| crystal | symmetry | system | theory | result |
|---|---|---|---|---|
| magnesium molybdenum oxide (MgMo$_{2}$O$_{4}$) | #227 | neutral vacancy on the Mo sublattice | r2SCAN+U | vacancy-induced Δμ$_{tot}$ 0.00 μ_B |
| zinc monoxide | #71 | - | DD-r2SCANH with spin-orbit coupling | energy by which the lowest direct gap exceeds the band gap with the DD-r2SCANH functional 0.18 eV |
| La3Bi5O12 | P-1 | - | r2SCANh | calculated smallest direct gap 2.97 eV; density ρ 7.74 g/cm³; energy relative to competing phases 33 meV/atom |
| thallium gallium oxide (TlGaO$_{2}$) | #2 | - | r2SCAN meta-GGA | formation enthalpy -1.49 eV per atom |
| yttrium copper zirconium oxide (YCuZr$_{2}$O$_{6}$) | #166 | - | r2SCAN meta-GGA | cell volume per atom 12.9 Å^3/atom |
| palladium gold oxide (PdAu$_{2}$O$_{4}$) | #70 | - | the study of doping limits (r2SCAN, against HSE06's band edges) | p-type doping limit above the VBM 1.13 eV; n-type Fermi-level pinning position below the conduction band edge 0.37 eV; lesser of the p-type doping limit above E$_{V}$ and the n-type doping limit below E$_{C}$ 0.37 eV |
| Y7GeSi8O27N | P1 | - | PBE0 | calculated band gap 5.35 eV |
| Nd$_{3}$As$_{4}$Se$_{3}$ | #6 | (100) slab | r2SCAN+rVV10 | surface energy 0.52 J/m2 |
| calcium copper phosphide (CaCuP) | #194 | - | r2SCAN+rVV10 | cell volume per atom 18.1 Å^3/atom |
| LuFe2P2 | I4/mmm | (105) surface, no spin | r2SCAN meta-GGA | surface energy 1.77 J/m2 |
| HgWS2 | P-6m2 | - | r2SCAN meta-GGA | cell volume per atom 21.3 Å^3/atom |
| Al$_{2}$TaN$_{4}$H$_{2}$ | #166 | - | r2SCAN meta-GGA | density ρ 4.46 g/cm³; energy relative to competing phases 83 meV/atom; energy of cohesion 5.41 eV per atom; electronic DOS g(E$_{F}$) 0.17 per eV per atom |
| Zn$_{3}$Sb$_{2}$O$_{3}$F$_{6}$ | #217 | - | r2SCAN+U, scaled to measurement | r²SCAN+U emission energy E$_{em}$ of Mn²⁺ 2.49 eV |
| thallium silver fluoride (TlAg$_{3}$F$_{6}$) | #14 | - | HSE06 hybrid DFT | calculated band gap 1.80 eV |
| B$_{25}$C$_{6}$N$_{25}$ | #8 | start: r²SCAN | GW (G₀W₀@r2SCAN) | calculated band gap 3.41 eV |
| niobium monoarsenide | #59 | - | r2SCAN meta-GGA | modulus of rigidity 95 GPa; Young's modulus of elasticity 240 GPa |